First-principles data

WC gives the (0001) surface plane of gallium aluminum oxide GaAlO3 (space group R-3, no. 148) (thickness t = 8.9 Å) (remark: doubtful: it includes the strain energy of another functional's geometry) a surface energy of 1.17 J/m^2.

DFT (LDA) gives a 2D form of tin zinc selenide SnZnSe2 (space group R3m, no. 160) (1-layer slab) (remark: doubtful) an IP of 6.41 eV.